DFT results

amorphous SiO2 surface bearing 4.1 OH groups per nm², reaction Ru(PhEt)(Et-chd) → Ru(PhEt)* + Et-chd (Ru(PhEt)(Et-chd) = (1-ethyl-1,4-cyclohexadiene)(ethylbenzene)ruthenium) at a full inhibitor layer of bis(dimethylamino)dimethylsilane (bound by SiMe2(NMe2)2 + H* → SiC4H12N* + C2H7N; 2.1 per nm²), less one molecule per cell,, 1.45 nm² cell, gas at 10 Pa | transition-state theory on HSE06-D3(BJ)//r2SCAN+rVV10 (remark: not checked against measurements; from a constrained structure, not a true saddle; one patch of a glass that a learned potential made; other bonds change too; the constraint may raise the top; the products lie above the transition state; the reference layer relaxed to a lower form; the slab has a lower form; with estimated vibrations) | log10(r_net / s⁻¹) per site at 150 °C, competing reactions neglected -27.4 | log10(r_net / s⁻¹) per site at 250 °C, competing reactions neglected -22.5 | log10(r_net / s⁻¹) per site at 350 °C, competing reactions neglected -19.2
pristine W(110), reaction iPrOH → OiPr* + H* (by O-H scission; iPrOH = isopropanol), 1.13 nm² cell, gas at 10 Pa | transition-state theory on optB88-vdW//r2SCAN+rVV10 (remark: r2SCAN+rVV10 missed its lab check on sticking probabilities) | log10(r_net / s⁻¹) per site at 150 °C, competing reactions neglected 4.5 | log10(r_net / s⁻¹) per site at 250 °C, competing reactions neglected 4.5 | log10(r_net / s⁻¹) per site at 350 °C, competing reactions neglected 4.4 | log10(r_net / s⁻¹) per site at 450 °C, competing reactions neglected 4.4
TiN (100), bare, reaction MoO2Cl2 → MoO2Cl* + Cl* at a full inhibitor layer of 1,3-dimethylimidazol-2-ylidene (bound by IMe → C5H7N2* + ½ H2; 3.4 per nm²), less one molecule per cell,, 1.78 nm² cell, gas at 10 Pa | transition-state theory on r2SCAN+rVV10 (remark: not checked against measurements; its electronic state is in doubt; the product can fall back, so it assumes a further step that takes 1 s; with estimated vibrations) | log10(r_net / s⁻¹) per site at 250 °C, competing reactions neglected -6.6 | log10(r_net / s⁻¹) per site at 400 °C, competing reactions neglected -4.9 | log10(r_net / s⁻¹) per site at 550 °C, competing reactions neglected -3.8
AlN(0001), with NH2 on three in four of the top Al atoms and NH3 on the rest, carrying the product of N-H* + Mo(NtBu)2(NMe2)2 → N-Mo(NtBu)2(NMe2)* + HNMe2, reaction Mo(NtBu)2(NMe2)* + H2 → MoH(NtBu)2* + HNMe2, 1.00 nm² cell, gas at 10 Pa | transition-state theory on optB88-vdW//r2SCAN+rVV10 (remark: not checked against measurements; the adsorbed and transition states count from slightly different forms of the surface; the polar slab has an unscreened field; the precursor's own reaction is doubtful; the reference surface relaxed to a lower form) | log10(r_net / s⁻¹) per site at 150 °C, competing reactions neglected -17.7 | log10(r_net / s⁻¹) per site at 250 °C, competing reactions neglected -13.9 | log10(r_net / s⁻¹) per site at 350 °C, competing reactions neglected -11.2 | log10(r_net / s⁻¹) per site at 450 °C, competing reactions neglected -9.3
amorphous TiO2 with 4.1 OH per nm², reaction Ru(cymene)(chd) → Ru(cymene)* + chd (Ru(cymene)(chd) = (1,3-cyclohexadiene)(p-cymene)ruthenium), 1.46 nm² cell, gas at 10 Pa | transition-state theory on optB88-vdW//r2SCAN+rVV10 (remark: r2SCAN+rVV10 missed its lab check on sticking probabilities; a higher saddle may lie on the way; a lower path may exist; a spin crossing wasn't calculated; one patch of a glass that a learned potential made; the saddle covers only part of the step; with estimated vibrations) | log10(r_net / s⁻¹) per site at 150 °C, competing reactions neglected -10.6 | log10(r_net / s⁻¹) per site at 250 °C, competing reactions neglected -6.5 | log10(r_net / s⁻¹) per site at 350 °C, competing reactions neglected -5.4 | log10(r_net / s⁻¹) per site at 450 °C, competing reactions neglected -4.7
amorphous HfO2 surface bearing 6.7 OH groups per nm², reaction O-H* + HfCp(NMe2)3 → O-Hf(C5H5)(NMe2)2* + HNMe2 (HfCp(NMe2)3 = (cyclopentadienyl)tris(dimethylamido)hafnium) at a full inhibitor layer of trichloro(propyl)silane (bound by Si(nPr)Cl3 + H* → SiC3H7Cl2* + HCl; 2.5 per nm²), 1.19 nm² cell, gas at 10 Pa | transition-state theory on rev-vdW-DF2//r2SCAN+rVV10 (remark: not checked against measurements; a higher saddle may lie on the way; a spectator ligand has slipped on or left its metal; an unconfirmed saddle; one patch of a glass that a learned potential made; with estimated vibrations) | log10(r_net / s⁻¹) per site at 150 °C, competing reactions neglected -32.6 | log10(r_net / s⁻¹) per site at 250 °C, competing reactions neglected -27.7 | log10(r_net / s⁻¹) per site at 350 °C, competing reactions neglected -24.4
pristine Mo(110), reaction MoO2Cl2 → MoO2Cl* + Cl* at a full inhibitor layer of CF3COOH (bound by CF3COOH → C2OF3* + O* + ½ H2; 3.9 per nm²), 1.54 nm² cell, gas at 10 Pa | transition-state theory on optB88-vdW//r2SCAN+rVV10 (remark: not checked against measurements; the product can fall back, so it assumes a further step that takes 1 s; with estimated vibrations) | log10(r_net / s⁻¹) per site at 250 °C, competing reactions neglected -10.3 | log10(r_net / s⁻¹) per site at 400 °C, competing reactions neglected -10.7 | log10(r_net / s⁻¹) per site at 550 °C, competing reactions neglected -11.3
bare Co(0001), reaction [C2H5O]* + MoO2Cl2 → Cl* + [C2H5O]MoO2Cl at a full inhibitor layer of ethanol (bound by EtOH → C2H5O* + ½ H2; 5.4 per nm²), 1.47 nm² cell, gas at 10 Pa | transition-state theory on rev-vdW-DF2//r2SCAN+rVV10 (remark: not checked against measurements; from a constrained structure, not a true saddle; the adsorbed precursor is ionized, so this holds only at about one per cell; the separated products may be too high; the top may be a constrained point on the way into the layer; with estimated vibrations) | log10(r_net / s⁻¹) per site at 250 °C, competing reactions neglected -0.8 | log10(r_net / s⁻¹) per site at 400 °C, competing reactions neglected -0.6 | log10(r_net / s⁻¹) per site at 550 °C, competing reactions neglected -0.4
amorphous Ta2O5 surface bearing 4.7 OH groups per nm², reaction MoOF4 → MoOF3* + F*, 1.27 nm² cell, gas at 10 Pa | transition-state theory on r2SCAN+rVV10 (remark: this method missed its lab check on sticking probabilities; includes a surface proton's move; one patch of a glass that a learned potential made; the product can fall back, so it assumes a further step that takes 1 s; the slab has a lower form; with estimated vibrations) | log10(r_net / s⁻¹) per site at 150 °C, competing reactions neglected -4.8 | log10(r_net / s⁻¹) per site at 250 °C, competing reactions neglected -3.7 | log10(r_net / s⁻¹) per site at 350 °C, competing reactions neglected -3.5 | log10(r_net / s⁻¹) per site at 450 °C, competing reactions neglected -4.7
bare Cu(111), reaction Ru(tmm)(CO)3 → Ru(tmm)(CO)2* + CO* (Ru(tmm)(CO)3 = tricarbonyl(trimethylenemethane)ruthenium) at a full inhibitor layer of 1,3-dimethylimidazol-2-ylidene (bound by IMe → C5H7N2* + ½ H2; 3.4 per nm²), less one molecule per cell,, 1.48 nm² cell, gas at 10 Pa | transition-state theory on r2SCAN+rVV10 (remark: not checked against measurements; the inhibitors move aside, over an unknown barrier; the product can fall back, so it assumes a further step that takes 1 s; with estimated vibrations) | log10(r_net / s⁻¹) per site at 150 °C, competing reactions neglected -8.1 | log10(r_net / s⁻¹) per site at 250 °C, competing reactions neglected -9.1 | log10(r_net / s⁻¹) per site at 350 °C, competing reactions neglected -9.7
H-passivated Si(100)-2×1 with each dimer atom bonded to one H, reaction Si-H* + HfI4 → Si-I* + HfHI3, 1.18 nm² cell, gas at 10 Pa | transition-state theory on rev-vdW-DF2//r2SCAN+rVV10 (remark: this method missed its lab check on sticking probabilities) | log10(r_net / s⁻¹) per site at 150 °C, competing reactions neglected -8.4 | log10(r_net / s⁻¹) per site at 250 °C, competing reactions neglected -7.1 | log10(r_net / s⁻¹) per site at 350 °C, competing reactions neglected -6.2 | log10(r_net / s⁻¹) per site at 450 °C, competing reactions neglected -5.6
non-crystalline Si3N4 with 4.3 surface NH2 and 4.3 surface NH per square nanometer, reaction [C5H7O2]* + MoOF4 → F* + [C5H7O2]MoOF3 at a full inhibitor layer of acetylacetone (enol) (bound by Hacac + NH2* → C5H7O2* + NH3; 3.4 per nm²), less one molecule per cell,, 1.16 nm² cell, gas at 10 Pa | transition-state theory on rev-vdW-DF2//r2SCAN+rVV10 (remark: not checked against measurements; an unconfirmed saddle; its edge-sharing tetrahedra may be unusually reactive; one patch of a glass that a learned potential made; the slab has a lower form; with estimated vibrations) | log10(r_net / s⁻¹) per site at 250 °C, competing reactions neglected -12.9 | log10(r_net / s⁻¹) per site at 400 °C, competing reactions neglected -10.1 | log10(r_net / s⁻¹) per site at 550 °C, competing reactions neglected -8.3
0.25 ML O(hcp)/Ru(0001) in the (2×2) phase, reaction RuCp2 → Ru(C5H5)* + C5H5* (RuCp2 = bis(cyclopentadienyl)ruthenium), 1.01 nm² cell, gas at 10 Pa | transition-state theory on r2SCAN+rVV10 (remark: this method missed its lab check on sticking probabilities; the product can fall back, so it assumes a further step that takes 1 s; the saddle covers only part of the step; with estimated vibrations) | log10(r_net / s⁻¹) per site at 150 °C, competing reactions neglected 3.7 | log10(r_net / s⁻¹) per site at 250 °C, competing reactions neglected 2.6 | log10(r_net / s⁻¹) per site at 350 °C, competing reactions neglected 0.2 | log10(r_net / s⁻¹) per site at 450 °C, competing reactions neglected -1.6
clean NiSi(010) (Pnma setting, b the shortest axis), reaction H2 → H* + H*, 1.13 nm² cell, gas at 10 Pa | transition-state theory on optB88-vdW//r2SCAN+rVV10 (remark: r2SCAN+rVV10 missed its lab check on barriers; assumes that the H is carried off; the slab has a lower form) | log10(r_net / s⁻¹) per site at 150 °C, competing reactions neglected -0.9 | log10(r_net / s⁻¹) per site at 250 °C, competing reactions neglected -0.2 | log10(r_net / s⁻¹) per site at 350 °C, competing reactions neglected 0.3 | log10(r_net / s⁻¹) per site at 450 °C, competing reactions neglected 0.7
Cu2O(100) model of the Cu native oxide, with 5.6 bridging OH sites per nm², reaction Si(nPr)(OMe)3 → Si(nPr)(OMe)2* + OMe* (Si(nPr)(OMe)3 = trimethoxy(propyl)silane), 1.43 nm² cell, gas at 10 Pa | transition-state theory on HSE06-D3(BJ)//r2SCAN+rVV10 (remark: r2SCAN+rVV10 missed its lab check on sticking probabilities; a lower path may exist; a product has no bond to the surface, and might desorb; the product can fall back, so it assumes a further step that takes 1 s; with estimated vibrations) | log10(r_net / s⁻¹) per site at 150 °C, competing reactions neglected -6.6 | log10(r_net / s⁻¹) per site at 250 °C, competing reactions neglected -6.3 | log10(r_net / s⁻¹) per site at 350 °C, competing reactions neglected -7.4 | log10(r_net / s⁻¹) per site at 450 °C, competing reactions neglected -8.8
amorphous Al2O3 surface bearing 7.2 OH groups per nm², reaction Hacac → acac* + H* (by O-H scission; Hacac = acetylacetone (enol)), 1.11 nm² cell, gas at 10 Pa | transition-state theory on HSE06-D3(BJ)//r2SCAN+rVV10 (remark: r2SCAN+rVV10 missed its lab check on sticking probabilities; a lower path may exist; one patch of a glass that a learned potential made; the product can fall back, so it assumes a further step that takes 1 s; the slab has a lower form; with estimated vibrations) | log10(r_net / s⁻¹) per site at 150 °C, competing reactions neglected -3.3 | log10(r_net / s⁻¹) per site at 250 °C, competing reactions neglected -4.9 | log10(r_net / s⁻¹) per site at 350 °C, competing reactions neglected -6.4 | log10(r_net / s⁻¹) per site at 450 °C, competing reactions neglected -7.6
amorphous WO3 with an OH density of 4.1 nm⁻², as a model of native W oxide, reaction [C2H3O2]* + MoO2Cl2 → Cl* + [C2H3O2]MoO2Cl at a full inhibitor layer of acetic acid (bound by AcOH + OH* → C2H3O2* + H2O; 3.4 per nm²), less one molecule per cell,, 1.46 nm² cell, gas at 10 Pa | transition-state theory on ωB97M-V//r2SCAN+rVV10 (remark: not checked against measurements; from a constrained structure, not a true saddle; one patch of a glass that a learned potential made; with estimated vibrations) | log10(r_net / s⁻¹) per site at 250 °C, competing reactions neglected -12.1 | log10(r_net / s⁻¹) per site at 400 °C, competing reactions neglected -9.5 | log10(r_net / s⁻¹) per site at 550 °C, competing reactions neglected -7.8
hydroxylated monoclinic ZrO2(-111), with 4.5 bridging OH per nm², reaction O-H* + HfCl4 → O-HfCl3* + HCl, 1.33 nm² cell, gas at 10 Pa | transition-state theory on optB88-vdW//r2SCAN+rVV10 (remark: r2SCAN+rVV10 missed its lab check on sticking probabilities; a higher saddle may lie on the way; an unconfirmed saddle; includes a rearrangement of the surface; the saddle covers only part of the step; the saddle may be that of another motion; with estimated vibrations) | log10(r_net / s⁻¹) per site at 150 °C, competing reactions neglected -0.1 | log10(r_net / s⁻¹) per site at 250 °C, competing reactions neglected 2.8 | log10(r_net / s⁻¹) per site at 350 °C, competing reactions neglected 4.0 | log10(r_net / s⁻¹) per site at 450 °C, competing reactions neglected 4.0
amorphous InGaZnO4 surface bearing 6.9 OH groups per nm², reaction Mo(CO)6 → Mo(CO)5* + CO, 1.16 nm² cell, gas at 10 Pa | transition-state theory on HSE06-D3(BJ)//r2SCAN+rVV10 (remark: r2SCAN+rVV10 missed its lab check on sticking probabilities; one patch of a glass that a learned potential made; the slab has a lower form) | log10(r_net / s⁻¹) per site at 150 °C, competing reactions neglected -4.9 | log10(r_net / s⁻¹) per site at 250 °C, competing reactions neglected -4.0 | log10(r_net / s⁻¹) per site at 350 °C, competing reactions neglected -3.4 | log10(r_net / s⁻¹) per site at 450 °C, competing reactions neglected -2.9